DFT results

| compound | space group | functional | incompressibility [GPa] |
|---|---|---|---|
| ZrTaIr2Si2 | Pmn21, no. 31 | PET-OMat-S (machine-learned potential) | 223 |